Simulation summary

Formula & Symmetry & System & Functional & Remark & Result & lab value \\
\hline
CdInAlS₄ & - & two-dimensional (2D) nanosheet & LDA & doubtful & VBM depth below vacuum 5.2 eV & - \\
Pt & - & - & rSCAN & - & isotropically averaged Drude plasma energy 8.766 eV; ρ × λ (directional average) 3.623 10⁻¹⁶ Ω m² & plasma energy 5.15 eV (fcc, optical) \\
Al₂AsSb & R3m, #160 & - & revTPSS & - & volume per atom 26 Å3/atom & - \\
InAuB₂C₂ & P3̄m1, #164 & - & vdW-DF-cx & doubtful: it includes the strain energy of another functional's geometry & formation energy from the elements 0.5 eV per atom & - \\
MoSSe & - & two-dimensional (2D) nanosheet, 2L, parallel, top-layer S over bottom-layer Mo & PBE+D3(BJ) & - & lattice constant a 3.215 Å; ⟨d_NN⟩ 2.446 Å; thickness t measured between outermost atomic centres 9.403 Å; centre-to-centre interlayer spacing 6.160 Å & - \\
MoWGe2Si2 & P4mm & 2 + 2 superlattice & LDA & - & DOS within ~0.4 eV of E_F 0.171 states/eV per atom & - \\
HfTaZr₂Nb₂N₆ & P3m1, #156 & 2/2 superlattice & PET-OMat-S (machine-learned potential) & - & formation energy from the elements -1.4 eV per atom & - \\
Ba4BiSb & I4mm & 1 + 1 superlattice & r2SCAN & - & D_calc 5.479 g cm⁻³; ⟨d_NN⟩ 3.593 Å; lattice constant a 5.279 Å; c-axis length 19.14 Å; mean Bi–neighbor distance (9 nearest neighbors) 3.749 Å; mean Sb–neighbor distance (9 nearest neighbors) 3.723 Å & - \\
Ti₂TaNbMo₄ & P2₁/m, #11 & 2/2 superlattice & LDA & doubtful: it includes the strain energy of another functional's geometry & formation energy from the elements -0.1 eV per atom & - \\
WS₂ & - & two-dimensional (2D) nanosheet, bilayer, 180° twist, S on top of S & PBEsol & - & conduction band minimum below the vacuum level 3.9 eV & - \\
Cd₃STeSe & Pmm2, #25 & 2/2 superlattice & PET-OMAD-S+D3(BJ) (machine-learned potential) & - & formation energy from the elements -0.5 eV per atom & - \\
ScNb & P-3m1 & 4 + 4 superlattice & MACE-MPA-0 (machine-learned potential) & - & volume per atom 21 Å3/atom & - \\
NbWSe₂S₂ & P3m1, #156 & 2/2 superlattice & r2SCAN & doubtful & DOS within ~0.4 eV of E_F 0.368 states/eV per atom & - \\
HfZrV₄ & Pmma, #51 & 2/2 superlattice & WC & - & DOS within ~0.4 eV of E_F 1.798 states/eV per atom & - \\
ScSbSe₂Te & - & two-dimensional (2D) nanosheet & LDA+SOC & - & theoretical VBM–CBM gap 0.2 eV & - \\
InGaSeTe & - & two-dimensional (2D) nanosheet, bilayer, one layer rotated by 180°, Te directly above In & HSEsol & doubtful & VBM depth below vacuum 6.1 eV & - \\
Fe4CoNiPt2 & Pmmm & 1 + 1 superlattice & LDA & - & net magnetic moment μ 1.6 μB/atom & - \\
VAsBr & - & sheet, two layers, parallel, As over a hollow & PBE+D3(BJ) & - & net magnetic moment μ 0.2 μB/atom & - \\
HfCrCN & P3m1, #156 & - & PBEsol & not the ground state & volume per atom 11 Å3/atom & - \\
Hf₄CN & I4̄m2, #119 & - & PET-OMAD-S (machine-learned potential) & - & bulk modulus B_0 163 GPa & - \\
TaSe₂ & - & two-dimensional (2D) nanosheet, bilayer, parallel stacking, Se above a hollow site & PBE+D3(BJ) & - & DOS within ~0.2 eV of E_F 0.789 states/eV per atom; bilayer E_bind per unit area 0.556 J/m² & - \\
ZnAlPS & R3m & - & SevenNet-l3i5 (machine-learned potential) & - & volume per atom 20 Å3/atom & - \\
ZnAl2S4 & - & sheet, two layers, parallel, S over a deeper S & LDA & - & DOS within ~0.2 eV of E_F 0.115 states/eV per atom & - \\
In6PNAs4 & Pmm2 & 1 + 1 superlattice & SevenNet-l3i5 (machine-learned potential) & - & formation energy from the elements -0.1 eV per atom & - \\
In2SeS & - & sheet & PBEsol+D3(BJ) & - & theoretical VBM–CBM gap 1.9 eV & - \\
GaSe & - & two-dimensional (2D) nanosheet, 2L, parallel, top-layer Se over bottom-layer Ga & vdW-DF-cx & - & theoretical VBM–CBM gap 1.5 eV & - \\
Sc₂AlGaN₄ & Cm, #8 & 1/1 superlattice & PBE & doubtful: it includes the strain energy of another functional's geometry & formation energy from the elements -1.2 eV per atom & - \\
InGaAsP & P4̄m2, #115 & 2/2 superlattice & PBE & - & theoretical VBM–CBM gap 0.2 eV & - \\
Ga₃As₂Sb & I4̄m2, #119 & - & PBEsol & - & formation energy from the elements -0.2 eV per atom & - \\
rock-salt CsBr & Fm3̄m, #225 & - & PBEsol & - & volume per atom 47 Å3/atom & - \\
CoPdPtNi₂ & Pc, #7 & 2/2 superlattice & PBE & doubtful: it includes the strain energy of another functional's geometry & formation energy from the elements 0.0 eV per atom & - \\
SnGe3S2TeSe & Pm & 1 + 1 superlattice & rev-vdW-DF2 & - & mean Se–neighbor distance (3 nearest neighbors) 2.619 Å; mean Te–neighbor distance (3 nearest neighbors) 2.859 Å & - \\